Simulation summary

tetragonal titanium indium nitride Ti6In2N [P4/mmm], Pb_In, substitution level 1/8
functional: DFT-PBEsol
density of states within about 0.4 eV of the Fermi level: 1.168 states/eV per atom

monoclinic In-Al compound In2Al [C2/c]
functional: BLYP
remark: doubtful
density of states within about 0.4 eV of the Fermi level: 0.406 states/eV per atom

tetragonal FeGa2Mn2Ni2Ru [P-4m2]
functional: DFT-PBEsol
density of states within about 0.4 eV of the Fermi level: 0.704 states/eV per atom
spin polarisation near the Fermi level: 47.76 %
largest spin moment on one atom: 2.896 μB
magnetocrystalline anisotropy (positive for an easy axis): -0.002 meV/atom
magnetocrystalline anisotropy per volume (positive for an easy axis): -0.032 MJ/m³
orbital moment of the most magnetic element: 0.023 μB

Ta3Mn [P4/mmm]
functional: r2SCAN+SOC
density of states within about 0.4 eV of the Fermi level: 0.674 states/eV per atom

tetragonal Nb-Ru-Al compound Nb2Ru3Al [P4/mmm]
functional: DFT-HSE06
density of states within about 0.4 eV of the Fermi level: 0.514 states/eV per atom

trigonal platinum silicide Pt2Si [P31m], Ca_Pt (4-fold site), substitution level 1/18
functional: DFT-PBEsol
density of states within about 0.4 eV of the Fermi level: 0.301 states/eV per atom

MgRhNiIn [F-43m]
functional: HISS
density of states within about 0.4 eV of the Fermi level: 0.303 states/eV per atom

GaAlNAs [P2221], neutral As vacancy, 32-atom cell
functional: rMS-RPBEl
density of states within about 0.4 eV of the Fermi level: 0.138 states/eV per atom

Co2AlSi2 [P-3m1], Ge substituting for Co, 1 in 12
functional: DFT-HSE06
density of states within about 0.4 eV of the Fermi level: 0.145 states/eV per atom

triclinic S2Se2VW [P1]
functional: DFT (LDA)
density of states within about 0.4 eV of the Fermi level: 0.540 states/eV per atom

CdI2-type Te2Ti, Ge_Ti, with 5.56% germanium
functional: DFT-HSE06
density of states within about 0.4 eV of the Fermi level: 0.271 states/eV per atom

BaZn2 [Imma], Ca substituting for Ba, 1 in 8
functional: WC
density of states within about 0.4 eV of the Fermi level: 0.640 states/eV per atom

TaFeIr6 [Pmma]
functional: DFT-r2SCAN
remark: not the ground state
density of states within about 0.4 eV of the Fermi level: 0.635 states/eV per atom
spin polarisation near the Fermi level: 17.11 %
largest spin moment on one atom: 3.326 μB

cubic Ti-Sn compound Ti3Sn [Pm-3m]
functional: r2SCAN+D3(BJ)
density of states within about 0.4 eV of the Fermi level: 1.346 states/eV per atom

Ca2Pt4AgGa3 [P-4m2]
functional: r2SCAN+SOC
density of states within about 0.4 eV of the Fermi level: 0.351 states/eV per atom

cubic barium scandium bismuth oxide Ba4ScBi3O12 [Im-3m], Sc_Bi^{0}, calculated in a cell of 40 atoms
functional: DFT-PBEsol
density of states within about 0.4 eV of the Fermi level: 0.092 states/eV per atom

IrSn [P-3m1]
functional: DFT-r2SCAN
density of states within about 0.4 eV of the Fermi level: 0.395 states/eV per atom

trigonal zirconium platinum germanide Zr6PtGe2 [P31m], V_Zr^{0} (4-fold site), calculated in a cell of 27 atoms
functional: r2SCAN+SOC
density of states within about 0.4 eV of the Fermi level: 0.880 states/eV per atom

δ-AuSn, Si_Sn, with 12.5% silicon
functional: MS1
density of states within about 0.4 eV of the Fermi level: 0.355 states/eV per atom

TiO [P-62m], Ag substituting for Ti (3-fold site), 1 in 18
functional: DFT-PBEsol
density of states within about 0.4 eV of the Fermi level: 0.279 states/eV per atom

trigonal Hf-Ti-Mn-Zn compound HfTi2Mn8Zn [P3m1], W_Mn (next to 3 Hf, 6 Mn and 3 Ti), with 4.17% tungsten
functional: DFT-PBEsol
density of states within about 0.4 eV of the Fermi level: 1.124 states/eV per atom

cubic Ba-Sr-Ca compound Ba2SrCa [F-43m]
functional: DFT-r2SCAN
density of states within about 0.4 eV of the Fermi level: 1.387 states/eV per atom

TmBi2O4Cl [P4/mmm]
functional: DFT-r2SCAN
density of states within about 0.4 eV of the Fermi level: 0.167 states/eV per atom
spin polarisation near the Fermi level: -99.96 %
largest spin moment on one atom: 1.931 μB

orthorhombic hafnium zirconium iridium nitride Hf2ZrIrN [Cmcm], Sn_Ir, substitution level 1/6
functional: DFT-r2SCAN
density of states within about 0.4 eV of the Fermi level: 0.514 states/eV per atom

MgAg3Ga3 [R-3]
functional: DFT-HSE06
density of states within about 0.4 eV of the Fermi level: 0.208 states/eV per atom

tetragonal Fe-Co-Ga compound Fe3Co4Ga [P4/mmm], Ga_Fe^{0} (site 3 of 3), calculated in a cell of 32 atoms
functional: r2SCAN+rVV10
density of states within about 0.4 eV of the Fermi level: 0.291 states/eV per atom
spin polarisation near the Fermi level: 10.84 %
net spin moment of the cell: 54.95 μB
largest spin moment on one atom: 3.046 μB

tetragonal Ca-La-Rh compound CaLaRh2 [P4/mmm], Rh_La^{0}, calculated in a cell of 32 atoms
functional: MS-PBEl
density of states within about 0.4 eV of the Fermi level: 0.573 states/eV per atom

BaCaCuAl [R3m], neutral Cu vacancy, 28-atom cell
functional: TM
density of states within about 0.4 eV of the Fermi level: 0.961 states/eV per atom

cubic PPtS [P2_13]
functional: DFT (LDA)
density of states within about 0.4 eV of the Fermi level: 0.474 states/eV per atom

monoclinic B3C3Si4Ti10 [P2/m]
functional: DFT (LDA)
density of states within about 0.4 eV of the Fermi level: 0.338 states/eV per atom

hexagonal hafnium zirconium titanium nitride HfZrTiN3 [P-6m2], Ta_Hf (site 1 of 2), substitution level 1/8
functional: r2SCAN+SOC
density of states within about 0.4 eV of the Fermi level: 0.293 states/eV per atom

hexagonal Y-Pt-Ni compound YPt3Ni2 [P6/mmm], H_i^{0}, calculated in a cell of 36 atoms
functional: DFT-r2SCAN
density of states within about 0.4 eV of the Fermi level: 0.803 states/eV per atom